DFT results

| compound | symmetry | case | functional | remark | result |
|---|---|---|---|---|---|
| CaBiO$_3$ | R$\bar{3}$ | - | MACE-MPA-0 (machine-learned potential) | - | elastic constant C$_{44}$ 49.95 GPa; Poisson's ratio (Voigt–Reuss–Hill average) 0.303; isotropic aggregate V$_P$ 5.151 km/s; transverse sound velocity v$_t$ of the polycrystalline aggregate 2.737 km/s; elastic Debye temperature θ$_D$ 366.0 K |
| PdAu$_{12}$In$_6$ | R$\bar{3}$ | - | HSE06 | - | N(E) within ~0.4 eV of E$_F$ 0.242 states/eV per atom |
| IrRh$_2$Zn | I4/mmm | - | PBEsol | - | N(E) within ~0.4 eV of E$_F$ 0.829 states/eV per atom |
| Y3Ge2Si2 | C2/m | (001) surface, 6.7 Å film | r2SCAN | - | electron work function 2.74 eV |
| cubic Y$_2$O$_3$ | Ia$\bar{3}$ | Pb at the Y position (site 1 of 2), substituted fraction x = 1/16 | r2SCAN | - | ΔE$_{sub}$ 7.73 eV |
| Rb₂InBiI₆ | Fm3̄m | - | mBJ | - | hole conductivity effective mass (directional harmonic mean) 0.061 m_0 |
| SrCuAs | P63/mmc | (11-20) surface, 6.3 Å film | HSE06 | - | computed VBM–CBM gap 0.86 eV |
| Sc$_4$IrAl$_3$ | Pmmm | neutral Sc-on-Ir antisite, 32-atom simulation cell | MS-B86bl | - | N(E) within ~0.4 eV of E$_F$ 0.566 states/eV per atom |
| GaAlO$_3$ | Cm | neutral Al vacancy defect (site 3 of 3), pure-element reservoirs, 30-atom supercell | LDA | doubtful: it includes the strain energy of another functional's geometry | E$_{form}$ 12.61 eV |
| SnGe$_8$Si$_3$ | Cm | neutral Si vacancy defect (next to 3 Ge and 1 Si), pure-element reservoirs, 24-atom supercell | PET-OMat-S (machine-learned potential) | doubtful: a label or description may not fit the structure that was computed | E$_{form}$ 1.65 eV |
| Sc$_5$Pt$_4$Sn | P4/mmm | - | LDA | - | N(E) within ~0.2 eV of E$_F$ 0.662 states/eV per atom |
| NdTe | - | film, in (001) orientation,, thickness ≈ 10 Å, La substituted for the outermost Nd | PBEsol+SOC | - | electron work function 2.76 eV |
| Ba4P2S | I41/amd | neutral Ba vacancy, 28-atom cell | r2SCAN | - | computed max. energy gap near E$_F$ 0.914 eV; computed HOMO-LUMO gap 0.000 eV |
| GeSi$_3$C | Cm | - | HSE06 | - | N(E) within ~0.4 eV of E$_F$ 0.045 states/eV per atom |
| GaAl$_2$As$_3$ | Cmc2$_1$ | - | PBEsol+D3(BJ) | doubtful: it includes the strain energy of another functional's geometry | formation energy -0.35 eV/atom |
| (010)-oriented Cu$_5$P$_2$ surface | Ibam | t$_{film}$ = 11.1 Å | r2SCAN | - | electron work function 4.55 eV |
| ordered GaTe₀.₂₅Se₀.₂₅S₀.₅ | - | neutral Ga-site vacancy (next to 1 Ga, 2 S and 1 Se) in a sheet, 32-site supercell | r2SCAN | - | computed max. energy gap near E$_F$ 1.838 eV; computed HOMO-LUMO gap 0.000 eV |
| RhNiAuIn | F-43m | neutral Au-on-Ni antisite, 32-atom cell, from the pure elements | r2SCAN | - | E$_{form}$ 0.11 eV |
| B5PAs2Sb2 | Imm2 | (010) surface, 3.5 Å film | PBEsol | doubtful | electron work function 4.26 eV |
| TaSn2S4Se2 | Cm | sheet, 1 layer | rVV10 | - | formation energy -0.50 eV/atom |
| Pb$_2$SSe | Pmmm | Cl at the Se position (site 2 of 2), substituted fraction x = 1/6 | LDA | - | ΔE$_{sub}$ -0.46 eV |
| La3Ga3Al8 | Immm | Zn substituting for Ga (12-fold site), 1 in 9 | r2SCAN | - | lattice parameter along the a axis 4.461 Å; lattice parameter b 10.18 Å; length of lattice vector c 12.93 Å; mean dopant–neighbour distance over the 12 closest atoms 3.097 Å; ΔV$_{atom}$/V$_{atom}$ -0.261 % |
| Ga$_4$AlN$_4$P | Imm2 | neutral P vacancy defect, pure-element reservoirs, 50-atom supercell | MS-PBEl | doubtful: it includes the strain energy of another functional's geometry | E$_{form}$ -0.66 eV |
| (11$\bar{2}$0)-oriented SnGe$_3$S$_2$Se$_2$ surface | R3m | t$_{film}$ = 3.9 Å | HSEsol | - | EA 3.73 eV |